DFT results

According to hybrid DFT (HSE06), an O vacancy in amorphous InGaZnO4 (mean over 6 sites with 2 Ga + 1 Zn around the O site) (remark: a learned potential made the glass; probably too shallow; leaves out levels buried in the valence band; some of its traps are shallow in r2SCAN, and may ionise in a larger cell) has a filled Kohn-Sham defect level relative to the conduction band minimum (charge 0) of -1.31 eV.